{"formula": "Ti₂Sn₃O₁₀", "sg": "Cmm2", "case": "rhodium-for-titanium substitution (Rh_Ti)", "xc": "r²SCAN, against HSE06's band edges", "position of the defect's donor level below E_CBM [eV]": 2.28, "acceptor energy level E_A measured from the top of the valence band [eV]": 1.94, "depth ΔE of the deepest defect level from the closer of E_c and E_v [eV]": 1.65}
{"formula": "ScNbO4", "sg": "C2/c", "xc": "r2SCAN", "formation enthalpy [eV/atom]": -3.3}
{"formula": "Cr₈WMo₇F₄₈", "sg": "R3̄", "xc": "r²SCAN+U", "modulus of rigidity (G) [GPa]": 30, "Young's modulus of elasticity [GPa]": 69}
{"formula": "SrAg₈Al₄", "sg": "I4/mmm", "xc": "r²SCAN+rVV10", "bulk modulus B_0 [GPa]": 94}
{"formula": "Ba4Zr3TiO12", "sg": "P4/mmm", "xc": "r²SCAN+rVV10", "bulk modulus B_0 [GPa]": 170}
{"formula": "La₂Y₃Pt₄", "sg": "P2₁/c", "xc": "r2SCAN", "volume per atom [Å^3/atom]": 25}
{"formula": "Ga2AlTe3", "sg": "C2/m", "xc": "r2SCAN", "magnetization M [Bohr magnetons per atom]": 0.0}
{"formula": "Mn₃Al₅", "sg": "P4/mmm", "xc": "r2SCAN", "volume per atom [Å^3/atom]": 14}
{"formula": "Tl₃(CO₃)F", "sg": "P6₃/m", "xc": "r²SCAN+rVV10", "single-particle level of the hole polaron measured from the VBM [eV]": 2.06, "E_ST (hole) [eV]": 0.83}
{"formula": "Ti₆CSe₂", "sg": "C2/m", "xc": "a learned potential, on slabs that it relaxed and DFT didn't", "⟨γ⟩_Wulff (MLIP-relaxed slabs, not DFT-relaxed) [J m-2]": 1.81, "relative area of the predominant {hkl} family on the equilibrium crystal shape (ECS), from MLIP-optimized slabs without DFT reoptimization [%]": 25, "equilibrium crystal shape (ECS) flatness (slabs relaxed by ML potential, not DFT)": 1.338, "elongation of the Wulff construction from slabs optimized with a machine learning interatomic potential but not with DFT": 1.1, "Wulff shape sphericity (MLIP-relaxed slabs, no DFT relaxation)": 0.93}
{"formula": "AgCd₂AlS₄", "sg": "I4̄2m", "xc": "r2SCAN", "magnetization M [Bohr magnetons per atom]": 0.0}
{"formula": "InVO₄ (indium vanadate)", "sg": "I4₁/amd", "xc": "r2SCAN", "formation enthalpy [eV/atom]": -2.2}
{"formula": "InOsO4", "sg": "P21/c", "xc": "r2SCAN", "modulus of rigidity (G) [GPa]": 85, "Young's modulus of elasticity [GPa]": 225}
{"formula": "spinel Y₂CdSe₄", "sg": "Fd3̄m", "case": "(1 0 0) facet", "xc": "r²SCAN+rVV10", "γ_surf [J m-2]": 0.7}
{"formula": "C₆Te₂F₁₂", "sg": "P2₁/c", "xc": "HSE06", "calculated band gap [eV]": 3.0}
{"formula": "AlB2-type hafnium diboride", "xc": "r²SCAN+rVV10", "equilibrium crystal shape (ECS) elongation": 1, "equilibrium crystal shape (ECS) flatness": 1.02, "Wulff-averaged surface energy [J m-2]": 3.522, "formation energy of a 5-nanometer particle [eV/atom]": -0.821, "sphericity of the Wulff shape": 0.94}
{"formula": "AgIn₂₄As₇Se₂₄", "sg": "P1", "xc": "r²SCAN+rVV10", "volume per atom [Å^3/atom]": 29}
{"formula": "AgCuCdSnSe₄", "sg": "I4̄", "case": "(2 1 3) facet", "xc": "r2SCAN", "γ_surf [J m-2]": 0.4}
{"formula": "spinel zinc chromite", "case": "(1 1 1) facet", "xc": "r²SCAN+U", "γ_surf [J m-2]": 2.2}
{"formula": "ordered Ta₀.₅Nb₁.₅Ni", "sg": "Fmm2", "xc": "r2SCAN", "ρ [g/cm^3]": 10.27, "decomposition energy ΔE_d (compound minus competing phases) [meV atom⁻¹]": 1, "crystal binding energy relative to isolated atoms [eV/atom]": 6.28, "N(E_F) [per eV per atom]": 1.11}
{"formula": "SrSbO2Cl", "sg": "Cmcm", "xc": "DD-r²SCANH with spin-orbit coupling", "excess of the smallest direct bandgap over the fundamental bandgap at the DD-r2SCANH level [eV]": 0.08}
{"formula": "Ca₂Cu₁₇", "sg": "R3̄m", "xc": "r2SCAN", "formation enthalpy [eV/atom]": -0.1}
{"formula": "Ti₈Pb", "sg": "I4/mmm", "xc": "r2SCAN", "modulus of rigidity (G) [GPa]": 40, "Young's modulus of elasticity [GPa]": 107}
{"formula": "Ba₂NiUO₆", "sg": "Fm3̄m", "xc": "r²SCAN+U", "formation enthalpy [eV/atom]": -2.9}
{"formula": "chalcopyrite AgGaS2", "sg": "I-42d", "case": "neutral Ag vacancy", "xc": "r2SCAN", "vacancy-induced change in total magnetic moment [μB]": 0.00}
{"formula": "calcium metagermanate garnet", "expt.": "density = 4.44 g/cm³ (garnet)", "xc": "HSE06", "calculated E_g^dir [eV]": 4.69, "calculated E_g^SOC [eV]": 4.62, "ρ [g/cm^3]": 4.39, "decomposition energy ΔE_d (compound minus competing phases) [meV atom⁻¹]": 12}
{"formula": "chalcopyrite-type zinc tin antimonide", "xc": "r²SCAN+rVV10", "formation enthalpy [eV/atom]": -0.1}
{"formula": "Ba₂F₅", "sg": "R3̄m", "case": "(0001) facet", "xc": "r²SCAN+rVV10", "γ_surf [J m-2]": 0.4}
{"formula": "Zr₃SnO₈", "sg": "P1", "xc": "r2SCAN", "modulus of rigidity (G) [GPa]": 86, "Young's modulus of elasticity [GPa]": 226}
{"formula": "Mg₂IrGa", "sg": "P6₃/mmc", "case": "neutral vacant magnesium site (Va_Mg)", "xc": "r2SCAN", "vacancy-induced change in total magnetic moment [μB]": 0.00}
{"formula": "Li₃GdAs₂", "sg": "P3̄m1", "xc": "r2SCAN", "calculated band gap [eV]": 0.6}
{"formula": "Ba₂V₂O₇ (barium pyrovanadate)", "sg": "P1̄", "xc": "HSE06", "formation enthalpy [eV/atom]": -2.9}